DFT results

## CsK2Rb2F5 (C2/m)
HSE06+BSE results
binding energy of the lowest direct exciton: 1.300 eV
energy of the lowest bright exciton: 6.466 eV
refractive index at 589 nm with excitons: 1.499

## BaCuSn (P6̄m2, #187)
HSE06 results
theoretical band gap: 0.0 eV

## Sc₃CoAl₃Ge₂ (P6̄2m, #189)
PBEsol results
volume: 16 Å³ per atom

## Zr₄CN₃ (Pm3̄m, #221)
RPA@r²SCAN results
formation energy: -1.7 eV per atom

## MoRu2Ni2 (I4mm)
PBEsol results
bulk modulus: 280 GPa

## HgScAu₂Si₂ (P6̄m2, #187), +1.5% biaxial strain parallel to (0001)
HSE06 results
theoretical band gap: 0.0 eV

## CoCuAl₂ (P4/mmm, #123)
PBEsol results
volume: 12 Å³ per atom

## MgPb₂Se₃ (P3̄m1, #164), -1.2% biaxial strain parallel to (0001)
PBEsol results
remark: without LO-TO splitting
highest zone-center phonon: 232 cm⁻¹

## Ga₅N₄As (R3m, #160)
PET-MAD-S 1.6 (machine-learned potential) results
elastic constant C44: 69.02 GPa
Poisson's ratio (Hill average): 0.289
Vickers hardness (empirical estimate): 10.86 GPa
longitudinal speed of sound in a polycrystal: 6.328 km/s
transverse speed of sound in a polycrystal: 3.448 km/s
elastic Debye temperature: 484.9 K

## Y₃ZnAl₃Si₂ (P6̄2m, #189)
HSE06 results
elastic constant C33: 159.9 GPa
elastic constant C44: 78.84 GPa
Poisson's ratio (Hill average): 0.224
longitudinal speed of sound in a polycrystal: 6.145 km/s
transverse speed of sound in a polycrystal: 3.666 km/s
elastic Debye temperature: 448.3 K

## BaIr₂Sb₂ (I4/mmm, #139)
rev-vdW-DF2 results
volume: 25 Å³ per atom

## CaCu₂GaSi (I4mm, #107)
r2SCAN results
volume: 17 Å³ per atom